* LiIrSe2 in P-3m1: r2SCAN enthalpy of formation -0.76 eV/atom